Simulation summary

Calculations on SbVTe4 (space group Pmn2_1) with LDA yield a DOS within ~0.4 eV of E_F of 0.740 states/eV per atom.
With rVV10, we obtain for TaMo2TiO8 (space group Pmm2) a DOS within ~0.4 eV of E_F of 0.388 states/eV per atom.
Calculations on LuSbAs (space group C2) with TPSS yield a DOS within ~0.4 eV of E_F of 0.264 states/eV per atom.
Calculations on ReW2TaSe8 (space group Pmm2) with LDA yield a DOS within ~0.4 eV of E_F of 0.381 states/eV per atom.
With PBE, we obtain for Mo2HfN3 (space group P-3m1) a DOS within ~0.4 eV of E_F of 0.375 states/eV per atom and a ΔE relative to the P-6m2 configuration of -13.38 meV per atom.
With vdW-DF2, we obtain for Nb4TaZrN6 (space group C2/m) (+1% (100) biaxial strain) a DOS within ~0.4 eV of E_F of 0.319 states/eV per atom.
With SCAN, we obtain for YCrO4 (space group I41/a) (+2% biaxial strain in the (001) plane) a DOS within ~0.4 eV of E_F of 0.243 states/eV per atom, a spin polarisation in the vicinity of the Fermi level of 99.99 % and a largest local magnetic moment (spin contribution) of 1.012 μB.
Calculations on ordered Hf0.25Ti0.75Si2 (space group Imm2) ([001]–[010] shear strain: +4.5%) with PBE yield a DOS within ~0.4 eV of E_F of 0.297 states/eV per atom, an E(ε) − E(0) of 11.09 meV per atom and a shearing stress (τ) of 5.221 GPa.
With PBEsol, we obtain for Ni4CoTi3Si4 (space group Pm) a DOS within ~0.4 eV of E_F of 0.735 states/eV per atom.
Calculations on W3NbO8 (space group P2/m) with revPBE yield a DOS within ~0.4 eV of E_F of 0.367 states/eV per atom.
Calculations on Ta2Re2SeTe7 (space group P3m1) with rVV10 yield a DOS within ~0.4 eV of E_F of 0.742 states/eV per atom.
With LDA, we obtain for CoSc5Sb3 (space group P6_3/mcm) a DOS within ~0.4 eV of E_F of 0.893 states/eV per atom and a largest local magnetic moment (spin contribution) of 0.000 μB.
With r2SCAN+D3(BJ), we obtain for NbTiReWS8 (space group Pmm2) a DOS within ~0.4 eV of E_F of 0.438 states/eV per atom.
Calculations on Ni3Pt4CoSi8 (space group Pm) (uniaxially strained by +0.8% along [001]) with WC yield a DOS within ~0.4 eV of E_F of 0.280 states/eV per atom.
Calculations on Sn2Si4C3Ge3 (space group P3m1) with PBE yield a DOS within ~0.4 eV of E_F of 0.172 states/eV per atom.
With PW91, we obtain for Ni4CoSi10 (space group Immm) (uniaxially strained by +1% along [001]) a DOS within ~0.4 eV of E_F of 0.243 states/eV per atom, an E(ε) − E(0) of 0.667 meV per atom and a tension-positive uniaxial stress of 1.583 GPa.
With WC, we obtain for ThCr2Si2-type LaCo2P2 (space group I4/mmm) (no spin) a DOS within ~0.4 eV of E_F of 0.802 states/eV per atom.
With PBEsol, we obtain for Zr2HfN3 (space group C2/m) a DOS within ~0.4 eV of E_F of 0.315 states/eV per atom.
Calculations on Al3Ga3N4Sb2 (space group P3m1) (P = 4 GPa) with rev-vdW-DF2 (remark: doubtful: the average over energy may be far from the value at the Fermi level itself, and can even change the other way) yield a DOS within ~0.4 eV of E_F of 0.221 states/eV per atom.
With r2SCAN, we obtain for AlCu2Ti3 (space group Pmmn) (+2.4% uniaxial deformation along [010], cell otherwise fixed) a DOS within ~0.4 eV of E_F of 0.537 states/eV per atom.
With TPSS, we obtain for Ir3Co (space group Cmmm) a DOS within ~0.4 eV of E_F of 1.105 states/eV per atom and a largest local magnetic moment (spin contribution) of 1.429 μB.
Calculations on Mn5Si3 (space group P6_3/mcm) (uniaxially strained by -1% along [11-20]) with r2SCAN yield a DOS within ~0.4 eV of E_F of 0.946 states/eV per atom.
Calculations on ordered ReS0.75Se1.25 (space group Cm) with r2SCAN+rVV10 yield a DOS within ~0.4 eV of E_F of 0.267 states/eV per atom.
With PBEsol, we obtain for Sn3NbO8 (space group R-3m) (P = 2.5 GPa) (remark: doubtful: the average over energy may be far from the value at the Fermi level itself, and can even change the other way) a DOS within ~0.4 eV of E_F of 0.226 states/eV per atom.